{"compound": "H2 Se1 Sr2", "space_group": "I4/mmm, No. 139", "method": "DFT (LDA)", "remark": "doubtful", "harmonic average of the effective mass of holes over crystal directions [m_0]": 0.879}
{"compound": "Zr3Sc3Ru2Pd4", "space_group": "I4/mmm", "method": "rVV10", "mean atomic volume [Å3/atom]": 18.3}
{"compound": "CsCl-type RhIn", "space_group": "Pm-3m, No. 221", "system": "(110) biaxial strain, ε_∥ = +1.6%, ε_⊥ = 0", "method": "SCAN", "calculated E_gap [eV]": 0.00}
{"compound": "ordered ZnGe0.5Si0.5Sb2", "space_group": "I-42m, No. 121", "method": "DFT-PBEsol", "remark": "without LO-TO splitting", "highest Γ-point phonon frequency [cm-1]": 335}